Task: estimate the r²SCAN result for HfNi2Al5 (I4/mmm, tetragonal).
Answer: ρ 6.26 g/cm³, signed distance to the hull of all other phases (positive above) 13 meV/atom, cohesive energy (E_coh) 4.78 eV per atom and density of states at the Fermi level 0.28 per eV per atom

Task: estimate the HSE result for chalcopyrite CuGaTe2 (I-42d).
Answer: magnetic moment 0.00 μ_B/atom

Task: estimate the r²SCAN result for Sm3TaO7(110) surface (C2221, orthorhombic).
Answer: E_surf 1.18 J m⁻²

Q: What does r²SCAN give for V5C2 (C2/c)?
A: The shear modulus G is 127 GPa and the Young's modulus (Y) is 329 GPa.

Q: What does r²SCAN give for MgGaAlO4 (Imma, orthorhombic)?
A: The ρ is 4.55 g/cm³, the signed distance to the hull of all other phases (positive above) is 18 meV/atom and the cohesive energy (E_coh) is 5.61 eV per atom.

Task: estimate the r²SCAN result for Ti3Cu (P4/mmm, tetragonal).
Answer: magnetic moment 0.00 μ_B/atom

Q: What does r²SCAN+U give for ferrous molybdate (P2/c, monoclinic)?
A: The ρ is 5.37 g/cm³ and the signed distance to the hull of all other phases (positive above) is 8 meV/atom.
Experiment gives FeMoO4 (β (MnMoO4 type, monoclinic), C2/m) a density of 4.368 g/cm³ (X-ray density).

Q: What does r²SCAN+U give for Rb2MnV2O7 (P42/mnm)?
A: The shear modulus G is 16 GPa and the Young's modulus (Y) is 42 GPa.

Q: What does r²SCAN give for ZnIn2GeN4 (Pmn21, orthorhombic)?
A: The ρ is 6.58 g/cm³, the signed distance to the hull of all other phases (positive above) is 22 meV/atom and the cohesive energy (E_coh) is 3.86 eV per atom.

Task: estimate the r²SCAN, harmonic result for CaTi2F10 (C2/m, monoclinic).
Answer: minimum optical phonon frequency at q = 0 (r2SCAN, imaginary given as negative) -7 cm^-1, max. phonon frequency at q = 0 (r2SCAN, without NAC) 721 cm^-1, r2SCAN frequency of the softest cell-doubling mode (imaginary shown as negative) -21 cm^-1, largest-magnitude imaginary frequency in the r2SCAN phonon spectrum (shown as negative, 0 if none) -21 cm^-1 and maximum phonon frequency (r2SCAN) 796 cm^-1

Task: estimate the r²SCAN result for Ti3C2N (Immm).
Answer: ρ 5.08 g/cm³, signed distance to the hull of all other phases (positive above) -5 meV/atom, cohesive energy (E_coh) 7.01 eV per atom and density of states at the Fermi level 0.25 per eV per atom

Task: estimate the HSE result for Sc2Te5O13 (P-1, triclinic).
Answer: theoretical direct gap E_g^dir 4.27 eV and theoretical energy gap including spin-orbit interaction 4.05 eV